Calculations on Ba2PtAs2 [#12] with r2SCAN+rVV10 yield an imaginary part of the interband dielectric function at 0.5 eV of 14, an imaginary part of the interband dielectric function at 0.75 eV of 12, an imaginary part of the interband dielectric function at 1 eV of 8.9, an imaginary part of the interband dielectric function at 1.25 eV of 9.2, an imaginary part of the interband dielectric function at 1.5 eV of 14 and an imaginary part of the interband dielectric function at 2 eV of 10. With r2SCAN+rVV10, we obtain for C11H18N4S3 [#4] a stiffness matrix element C44 of 6.6 GPa, a stiffness matrix element C55 of 6.6 GPa, a stiffness matrix element C66 of 9.7 GPa, a stiffness matrix element C15 of 0.0 GPa, a stiffness matrix element C25 of 1.5 GPa and a stiffness matrix element C35 of -1.6 GPa. Calculations on K4Sm3TbTe8 [#166] with r2SCAN+rVV10 yield a V/N of 35.8 Å3/atom. Calculations on Ba2Ge2Se5 [Pnma] with DFT-HSE06 yield a calculated minimum direct energy gap of 2.08 eV and a calculated band gap including spin-orbit coupling of 1.99 eV.